First-principles data

Fe6IrSi (#123) by DFT-r2SCAN -> formation energy -0.14 eV/atom
NaS2Tl (#166) by r2SCANh -> electronic permittivity 6.45, lowest optical vibration at Γ 99 cm⁻¹, highest vibration at Γ, with the longitudinal shift 281 cm⁻¹
Dy2MgO6Ti (#14) by DFT-r2SCAN -> shear modulus 99 GPa, Young's modulus 251 GPa
Mg2S2SeZn (#36) by r2SCAN+rVV10 -> lattice thermal conductivity in its best direction at 300 K by the Boltzmann equation in r2SCAN 12.62 W/(m K)
CaO2Y2 (#139) by r2SCAN+rVV10 -> least plasma energy over polarisations 0.85 eV, ratio of the second-greatest to the greatest of the three principal plasma energies 1, share of sunlight that a flat surface absorbs 48 %, transmittance of daylight through a film 10 nm thick 75 %, plasmonic quality −ε1/ε2 at 633 nm 0.34, reflectance at 633 nm 51 %
YbF2 (Fm-3m) by DFT-r2SCAN -> volume 14.2 Å³/atom
Bi24V2O41 (P222) by DFT-PBEsol -> largest coupling of a shear thickness vibration 2.9 %, largest transverse coefficient e31,f of a clamped film 0.77 C/m², largest harvesting figure e31,f²/ε 1.6 GPa
Bi2CaTe4 (#166) by HSE06+D3 -> theoretical least direct gap 1.09 eV, density 7.13 g/cm³, energy above competing phases 28 meV/atom
AgCdCuSiTe4 (#82) by HSE06+D3 -> theoretical least direct gap 1.32 eV, density 6.04 g/cm³, energy above competing phases 10 meV/atom
Fe2OS2Sr (#59) by r2SCAN with the gap of HSE06, with independent particles -> film's extinction coefficient k at 248 nm 0.89, film's refractive index n at 248 nm 2.37
As2STe2 (#14), temperature: 300, mass of: S, mass: 127.6 by Boltzmann equation in r2SCAN+rVV10, with S's mass set to 127.6 -> share of the lattice thermal conductivity that is tunnelling between modes at 300 K by the Boltzmann equation in r2SCAN, with one element's mass changed 3.60 %, share of the heat-carrying phonons' scattering that is by four-phonon collisions at 300 K by the Boltzmann equation in r2SCAN, with one element's mass changed 9.1 %, free path beyond which half of the heat is carried at 300 K by the Boltzmann equation in r2SCAN, with one element's mass changed 25.2 nm, lattice thermal conductivity along a at 300 K by the Boltzmann equation in r2SCAN, with one element's mass changed 1.77 W/(m K), lattice thermal conductivity along b at 300 K by the Boltzmann equation in r2SCAN, with one element's mass changed 0.75 W/(m K), lattice thermal conductivity along c at 300 K by the Boltzmann equation in r2SCAN, with one element's mass changed 2.58 W/(m K)
Ca9O2Pb3(01-12) surface (#164) by DFT-r2SCAN -> ionization energy 2.07 eV
β-lithium vanadyl phosphate by Meep, on r2SCAN+U with the gap of HSE06 -> wire-grid extinction ratio at 193 nm 18.7 dB, wire-grid transmittance at 193 nm 38 %
Al3N5Ra3(001) surface (#15) by DFT-r2SCAN (remark: may be polar) -> surface energy 0.87 J/m2
Ga4O7Sr (#15) by r2SCANh -> theoretical band gap 4.14 eV
B2Bi2O7Sr (#176) by r2SCAN+rVV10 -> density 6.92 g/cm³, energy above competing phases -3 meV/atom, cohesive energy 5.60 eV/atom
Co2Nb3Si (#227) by DFT-r2SCAN -> density 8.16 g/cm³, energy above competing phases 64 meV/atom, cohesive energy 5.91 eV/atom, states at Fermi level 0.75 per eV per atom
chalcopyrite As2BeGe by DFT-r2SCAN -> lattice thermal conductivity in its best direction at 300 K by the Boltzmann equation in r2SCAN 46.46 W/(m K), rise in the lattice thermal conductivity in r2SCAN at 300 K with one isotope of each element 5.9 %
Ge4O9Ra(10-10) surface (#150) by DFT-r2SCAN -> surface energy 1.17 J/m2
CuIn5S8 (#5), temperature: 300 by Boltzmann equation in r2SCAN+rVV10 -> mean lattice thermal conductivity at 300 K by the Boltzmann equation in r2SCAN 4.35 W/(m K), lattice thermal conductivity in its worst direction at 300 K by the Boltzmann equation in r2SCAN 3.98 W/(m K), ratio of the best direction's lattice thermal conductivity to the worst's at 300 K by the Boltzmann equation in r2SCAN 1.23, mean width of the phonons, as a share of their frequency, in r2SCAN with dispersion forces at 300 K 1.5 %, share of the lattice thermal conductivity that is tunnelling between modes in r2SCAN with dispersion forces at 300 K 2.39 %
Nb5Si4 (#92) by DFT-r2SCAN -> formation energy -0.65 eV/atom
C10F14NNa (#2) by Meep, on r2SCAN with the gap of HSE06 -> wire-grid extinction ratio at 193 nm 0.9 dB, wire-grid transmittance at 193 nm 72 %
tetragonal lanthanum vanadate (#141) by phonons at Γ and the response to a field (r2SCAN) -> static permittivity, as AMSET was given it 12.0, polar phonon's effective energy 53 meV
CuMnO4V (#63) by DFT-r2SCAN -> formation energy -1.99 eV/atom